Computed values

Calculations on Na2O(111) grown on TiO2(110) [P42/mnm] with r²SCAN+rVV10 yield a work of separation of 0.525 J/m², a shortest distance across of 2.34 Å and an interface dipole of -2.07 eV. Calculations on Im-3m Nb(100) on Fm-3m PbPo(100) with r²SCAN+rVV10 yield a shortest distance across of 2.97 Å and an interface dipole of -0.420 eV. With r²SCAN+rVV10 with HSE06 band edges, we obtain for the AlOCl/WSi2N4 vdW heterojunction (remark: this method failed a lab check: barrier for holes) a hole barrier from the lower sheet into the upper of 3.26 eV. With r²SCAN+rVV10 with HSE06 band edges, we obtain for a GeS(100)/Ba2ZnAs2(010) stack a valence offset (film less substrate) of -0.734 eV and a conduction offset (film less substrate) of -0.161 eV. With r²SCAN with hybrid band edges, we obtain for a film of amorphous Nb0.6Ba0.4O1.9 on 4H-SiC (remark: a learned potential made the glass; this method failed a lab check: barrier for electrons) an electron barrier of -0.351 eV. Calculations on AlInAs2(112) [zincblende (110)] grown on MgAl2O4(110) with r²SCAN+rVV10 yield a work of separation of 1.39 J/m², a shortest distance across of 1.80 Å and an interface dipole of 1.11 eV. Calculations on a RuAl(110)/NaInS2(10-14) stack, lattice match 2 with r²SCAN+rVV10 with HSE06 band edges (remark: this method failed a lab check: a barrier's change between two metals on one substrate) yield an electron barrier of 0.0210 eV and a hole barrier of 2.78 eV. Calculations on MnSb(10-10) grown on SrIn2P2(10-10) with r²SCAN+rVV10 (remark: this method failed a lab check: work of separation) yield a work of separation of 0.554 J/m².